Computed values

1. monoclinic HfO2, hafnium-site silicon complexed with hafnium-site titanium (SiHf–TiHf), charge +1, spin 1/2, about C1 symmetry, nucleus: O with 3 Hf at 2.06 to 2.16 Å, 2.57 Å from the atom with the most spin: DD-PBE0 on HSE06 geometries (remark: a lower, rearranged state exists) isotropic ¹⁷O HFCC -4.51 MHz, A_dip(¹⁷O) (A∥ = A_iso + 2A_dip) -2.23 MHz, e²qQ/h for ¹⁷O -1.05 MHz, spin-up minus spin-down electron count in the atom's Voronoi cell 0.011 electrons
2. OH-terminated α-cristobalite SiO2(101) with 4.9 OH nm⁻² as single silanols, reaction O-H* + GeH4 → O-GeH3* + H2 (first ligand exchange), computational cell spanning 1.63 nm^2: r2SCAN+rVV10 (remark: this method missed its lab check on barriers) intrinsic activation energy (adsorbed state to transition state) 2.01 eV, ΔE‡ relative to separated reactants 1.78 eV, back-reaction barrier from the surface-bound products 2.05 eV, overall barrier for reaction and desorption, taken as the largest uphill energy difference from any earlier to any later state 2.01 eV
3. wurtzite BeO containing 16.7 at.% magnesium relative to total cations, no applied stress, one quasirandom Be40Mg8O48 supercell, single-domain homogeneous reversal by way of the h-BN-type structure: r2SCAN+rVV10 (remark: not checked against measurements) ferroelectric switching barrier 251.9 meV per formula unit, energy of the switched state referenced to the as-built state, dopants staying on the same sites 0.0 meV per formula unit
4. the reaction CH2CC* → CHCC* + H* on Al/Cu-terminated η2-CuAl(001) (axes b < c < a): harmonic transition-state theory on optB88-vdW//rev-vdW-DF2 (remark: the same calculation in rev-vdW-DF2 missed its lab check on barriers) log10 k_f(200 °C) in s⁻¹ 2.2, log10 k_f(300 °C) in s⁻¹ 4.2, log10 k_f(400 °C) in s⁻¹ 5.6, base-10 logarithm of the per-site reverse rate constant in s⁻¹ at 300 °C and unit coverages 6.7
5. clean Ge(001)-2×1, strained by −3.0% in its plane, neutral S atom on Ge's site, 1.20 nm² cell: r2SCAN+rVV10 average bond length between S in the outermost atomic layer and its host neighbors 2.41 angstrom, average S–host bond length for S in the second atomic layer 2.45 angstrom, mean nearest-neighbour S–host distance in the third atomic layer, below a dimer row 2.46 angstrom, mean S–host bond length in the fourth atomic layer (between the dimer rows) 2.39 angstrom, mean S-host bond distance (S in the 6th atomic layer) 2.49 angstrom, average length of the S–host bonds in the ninth atomic layer 2.50 angstrom
6. wurtzite AlN in P63mc, Ge on Al's site next to Y on Al's site, charge 0, spin 1/2, about C1 symmetry, nucleus: Ge with 4 N at 1.91 to 1.96 Å, part of the defect and with the most spin: r2SCAN on HSE06 geometries (remark: this charge is never the stable one) spin-up minus spin-down electron count in the atom's Voronoi cell 0.272 electrons
7. Si vacancy near the interface of pseudomorphic Si0.5Ge0.5 on Si(001), 7.5 Å into the Si from interface 1, Si coordination 4: hybrid DFT (HSE06) (remark: one site in one model; one charge is only metastable; this method missed its lab check) ε(+2/+1) − E_VBM, Si0.5Ge0.5 -0.41 eV, E_C − E_t (+2/+1, Si0.5Ge0.5) 1.15 eV, E(+2/+1) − E_V, with E_V of Si 0.10 eV, (+2/+1) charge transition level below the CBM of Si 1.02 eV, ε(+1/0) − E_VBM, Si0.5Ge0.5 -0.36 eV, E_C − E_t (+1/0, Si0.5Ge0.5) 1.10 eV
8. amorphous mixed oxide of indium, gallium and zinc in the atomic proportions 1:1:4, O atom (bonded to 1 Ga and 3 Zn; 3.88 Å from the defect) at interstitial H (charge -1; as a hydroxyl; nearest metals Zn at 2.4 Å, Ga at 2.6 Å, Zn at 2.6 Å, Ga at 2.7 Å and Zn at 2.8 Å): DFT (r2SCAN) (remark: such values missed their lab check; a learned potential made the glass; the structure isn't a minimum in HSE06; it may ionize in a larger cell; metals trap two of the electrons, and in HSE06 such forms are almost never as stable as charge +1; includes a lasting rearrangement of the glass) electric quadrupole coupling constant C_Q of the O-17 nucleus -2.23 MHz, quadrupole asymmetry parameter η 0.52
9. amorphous In-Zn oxide (In:Zn = 1:5), In atom (with a share of the trapped electrons; neighbours O at 2.19, 2.22, 2.23 and 2.23 Å; nearest metal Zn at 3.05 Å; 2.12 Å from the defect) at an O vacancy (charge 0; the missing O was bonded to 1 In and 3 Zn; nearest metals In at 2.1 Å, Zn at 2.2 Å, Zn at 2.5 Å, Zn at 2.7 Å and Zn at 3.1 Å): DFT (r2SCAN) (remark: not checked against measurements; a learned potential made the glass; it may ionize in a larger cell; with the core hole its sign may differ) ΔE_B(In 1s, initial state) with respect to the pristine-film In average 0.10 eV, initial-state chemical shift of the In 1s XPS binding energy from the same atom's defect-free value 0.04 eV
10. ZrC in Fm-3m, in shear on (110) along [1-10], other stresses relaxed: DFT (PBEsol) (remark: not checked against measurements; in r2SCAN an instability sets in before the peak) critical engineering shear strain at the stress peak 28 %
11. NH3-promoted aqueous-phase hydrolysis of the In-P linkage in the In(OH)2(H2O)-PH2 cluster representing InP, hydrolysis reaction, 3 additional explicit waters, etchant concentration 1 mol/L: LC-ωPBE-D3(BJ)/SMD//B3LYP-D4 (remark: this method missed its lab check; includes the metal's uptake of water; the metal may hold too few waters) free energy of TS1 (H transfer) relative to isolated reactants at 25 °C 60.3 kJ/mol
12. rutile GeO2 in P42/mnm, Al on Ge's site next to Sb on Ge's site, charge 0, atom: O with 1 Ge at 1.89 Å, 1 Al at 1.90 Å and 1 Sb at 1.93 Å, 1.9 Å from the defect: HSE06 ΔSCF on r2SCAN geometries (remark: such values missed their lab check) O 1s core-level shift relative to the perfect crystal -0.01 eV
13. an adlayer of SiCl on Si/Ti-terminated Ti5Si3(0001), 1.44 nm² cell: r2SCAN+rVV10//rev-vdW-DF2 (remark: not checked against measurements; at best metastable in rev-vdW-DF2; lies above a mixture of thinner and denser layers in rev-vdW-DF2; run without spin, with rev-vdW-DF2's change with spin added) mean formation energy per adsorbate at 4.2 per nm², referenced to SiH4(g), HCl(g) and H2(g) -1.51 eV
14. added fluorine atom in amorphous Ru72B28, in one cell, at the highest saddle of the easiest endless path, with nearby atoms Ru 2.06, Ru 2.08, Ru 2.08, Ru 2.14, Ru 2.60 Å away: DFT (r2SCAN) (remark: a learned potential made the glass) Bader effective charge of F -0.72 e, approximate partial volume of F 11.3 Å³, largest single-atom displacement in the host matrix (species: B) 0.61 angstrom
15. GaN, nitrogen-site arsenic complexed with nitrogen-site fluorine (AsN–FN), total spin moment of 0 μB in the +2 charge state and 1 μB in the +1 charge state, with a metastable structure in the +2 charge state: r2SCAN + one-dimensional multiphonon theory with HSE06 coupling (remark: one charge is never the lowest (negative U); such values missed their lab check badly, and real capture can be far faster) direct MPE hole capture cross section at room temperature (initial charge +1) 1.1e-18 cm²
16. the reaction cyclo[CCHCHCHCH]* + O* → cyclo[CCCHCHCH]* + OH* on Rh(100): rev-vdW-DF2 (remark: this method missed its lab check) activation barrier with respect to the separately adsorbed reactants 1.12 eV